Simulation summary

With DFT-r2SCAN, we obtain for a (11-20) slab of Cu2Ag (P-3m1) (6.7 Å film) an average nearest-neighbor distance of 2.495 Å, a distance between the top and bottom atomic planes of the slab of 5.726 Å and a smallest interatomic separation of 2.410 Å.

With PBE+D3(BJ), we obtain for a sheet of 1T-PtSe2 (P-3m1) (4 layers) an average nearest-neighbor distance of 2.522 Å, an out-of-plane distance between the outermost atoms of 17.24 Å and an average interlayer spacing of 4.881 Å.

With DFT-PBEsol, we obtain for a (100) slab of Si5C (Imm2) (7.1 Å film) an average nearest-neighbor distance of 2.005 Å, a distance between the top and bottom atomic planes of the slab of 5.884 Å and a smallest interatomic separation of 1.801 Å.

Calculations on a thin (11-20)-oriented layer of cadmium sulphide (CdS) (about 8 Å thick, with Te for the outermost S) with DFT-PBE yield an average nearest-neighbor distance of 2.597 Å, an out-of-plane distance between the outermost atoms of 7.443 Å and a distance from a substituent to the closest unsubstituted atom of the slab of 2.766 Å.

With DFT-PBEsol, we obtain for a thin (100)-oriented layer of SnNa3 (about 10 Å thick, with La for the outermost Na) an average nearest-neighbor distance of 3.205 Å, an out-of-plane distance between the outermost atoms of 10.52 Å and a distance from a substituent to the closest unsubstituted atom of the slab of 3.134 Å.

With DFT (LDA), we obtain for the (110) surface of Hf2Ta3 (C2/m) (8.8 Å film) an average nearest-neighbor distance of 2.693 Å, a distance between the top and bottom atomic planes of the slab of 7.369 Å and a smallest interatomic separation of 2.609 Å.

Calculations on a (010) slab of VScB2 (P21/m) (6.1 Å film) with DFT-PBEsol yield an average nearest-neighbor distance of 1.992 Å, a distance between the top and bottom atomic planes of the slab of 5.157 Å and a smallest interatomic separation of 1.696 Å.

With DFT (LDA), we obtain for a (010) slab of Nb2S5 (Pmmn) (15.1 Å film) an average nearest-neighbor distance of 2.250 Å, a distance between the top and bottom atomic planes of the slab of 13.04 Å and a smallest interatomic separation of 2.152 Å.

With DFT-PBEsol, we obtain for a (10-10) slab of Sn2CuAu (P-3m1) (7.3 Å film) an average nearest-neighbor distance of 2.630 Å, a distance between the top and bottom atomic planes of the slab of 5.613 Å and a smallest interatomic separation of 2.612 Å.

Calculations on a sheet of Ge4S2SeTe (Pm) (1 layer) with rev-vdW-DF2 yield an average nearest-neighbor distance of 2.495 Å, an out-of-plane distance between the outermost atoms of 2.806 Å, a length of lattice vector a of 3.919 Å and a b-axis length of 8.623 Å.

With PBE+D3(BJ), we obtain for an isolated sheet of AlGaMnSe4 (R3m) (1 layer) an average nearest-neighbor distance of 2.435 Å, an out-of-plane distance between the outermost atoms of 9.804 Å and a length of lattice vector a of 3.818 Å.

With DFT-PBEsol, we obtain for the (100) surface of TaNbN2 (Imm2) (7.3 Å film) an average nearest-neighbor distance of 2.130 Å, a distance between the top and bottom atomic planes of the slab of 5.718 Å and a smallest interatomic separation of 2.038 Å.

With DFT-PBE, we obtain for a (100) slab of Nb3B2 (P4/mbm) (9.3 Å film) an average nearest-neighbor distance of 2.166 Å, a distance between the top and bottom atomic planes of the slab of 8.064 Å and a smallest interatomic separation of 1.762 Å.

With DFT-r2SCAN, we obtain for a (100) slab of PtIrGeSi (Pmn21) (3.6 Å film) an average nearest-neighbor distance of 2.373 Å, a distance between the top and bottom atomic planes of the slab of 2.956 Å and a smallest interatomic separation of 2.322 Å.

With DFT-PBE, we obtain for a (001) slab of Al4Ni3 (C2/m) (4.6 Å film) an average nearest-neighbor distance of 2.375 Å, a distance between the top and bottom atomic planes of the slab of 2.957 Å and a smallest interatomic separation of 2.363 Å.

Calculations on a (001) slab of MnMg2B6 (C2/m) (12.3 Å film) with DFT-PBEsol yield an average nearest-neighbor distance of 1.900 Å, a distance between the top and bottom atomic planes of the slab of 10.45 Å and a smallest interatomic separation of 1.617 Å.

With DFT-PBEsol, we obtain for a (100) slab of Al5V2 (P4/mbm) (13.4 Å film) an average nearest-neighbor distance of 2.637 Å, a distance between the top and bottom atomic planes of the slab of 12.59 Å and a smallest interatomic separation of 2.583 Å.

Calculations on the (100) surface of VNbO4 (I-4m2) (3.9 Å film) with DFT-PBEsol yield an average nearest-neighbor distance of 1.862 Å, a distance between the top and bottom atomic planes of the slab of 2.491 Å and a smallest interatomic separation of 1.802 Å.

Calculations on the (010) surface of Hf2ZrWC4 (C2/m) (4.8 Å film) with DFT-PBEsol yield an average nearest-neighbor distance of 2.150 Å, a distance between the top and bottom atomic planes of the slab of 3.371 Å and a smallest interatomic separation of 2.037 Å.

Calculations on the (010) surface of NbVO5 (Cm) (5.5 Å film) with DFT-r2SCAN yield an average nearest-neighbor distance of 1.732 Å, a distance between the top and bottom atomic planes of the slab of 4.987 Å and a smallest interatomic separation of 1.589 Å.

Calculations on a (0001) slab of GaInO3 (R-3) (9.5 Å film) with DFT-PBE yield an average nearest-neighbor distance of 2.010 Å, a distance between the top and bottom atomic planes of the slab of 7.350 Å and a smallest interatomic separation of 1.931 Å.

With r2SCAN+D3(BJ), we obtain for a sheet of Th2SeS5 (Pm) (2 layers) an average nearest-neighbor distance of 2.507 Å, an out-of-plane distance between the outermost atoms of 15.72 Å and an average interlayer spacing of 9.301 Å.

Calculations on the (10-10) surface of TiC (P63/mmc) (6.2 Å film) with DFT-PBEsol yield an average nearest-neighbor distance of 2.019 Å, a distance between the top and bottom atomic planes of the slab of 4.023 Å and a smallest interatomic separation of 2.011 Å.

With DFT-PBEsol, we obtain for a (010) slab of ordered W0.75Mo0.25Si2 (Immm) (3.9 Å film) an average nearest-neighbor distance of 2.494 Å, a distance between the top and bottom atomic planes of the slab of 2.469 Å and a smallest interatomic separation of 2.443 Å.

With DFT-r2SCAN, we obtain for a (11-20) slab of GaIn2AsSb2 (P3m1) (8.8 Å film) an average nearest-neighbor distance of 2.645 Å, a distance between the top and bottom atomic planes of the slab of 7.660 Å and a smallest interatomic separation of 2.622 Å.

Calculations on the (001) surface of TaNb2CN2 (Immm) (14.2 Å film) with DFT-PBE yield an average nearest-neighbor distance of 2.156 Å, a distance between the top and bottom atomic planes of the slab of 12.49 Å and a smallest interatomic separation of 2.078 Å.

Calculations on a (010) slab of Al2PtTa (Pmc21) (17.0 Å film) with DFT-PBEsol yield an average nearest-neighbor distance of 2.668 Å, a distance between the top and bottom atomic planes of the slab of 15.40 Å and a smallest interatomic separation of 2.569 Å.

With DFT-PBEsol, we obtain for the (110) surface of ZnTe (F-43m) (17.3 Å film) an average nearest-neighbor distance of 2.601 Å, a distance between the top and bottom atomic planes of the slab of 15.41 Å and a smallest interatomic separation of 2.572 Å.

Calculations on a (110) slab of fct PtCo (7.5 Å film) with DFT-PBEsol yield an average nearest-neighbor distance of 2.535 Å, a distance between the top and bottom atomic planes of the slab of 5.613 Å and a smallest interatomic separation of 2.521 Å.

Calculations on a (11-20) slab of AlGaNAs (P3m1) (7.2 Å film) with DFT-PBE yield an average nearest-neighbor distance of 2.014 Å, a distance between the top and bottom atomic planes of the slab of 6.684 Å and a smallest interatomic separation of 1.815 Å.

With DFT-PBE, we obtain for the (010) surface of MgV2O6 (C2/m) (3.5 Å film) an average nearest-neighbor distance of 1.732 Å, a distance between the top and bottom atomic planes of the slab of 2.373 Å and a smallest interatomic separation of 1.667 Å.

Calculations on a thin (010)-oriented layer of ordered PtGe0.5Si0.5 (about 12 Å thick (on the ordered crystal's own axes), with Sn for the outermost Ge) with DFT-PBEsol yield an average nearest-neighbor distance of 2.425 Å, an out-of-plane distance between the outermost atoms of 11.00 Å and a distance from a substituent to the closest unsubstituted atom of the slab of 2.694 Å.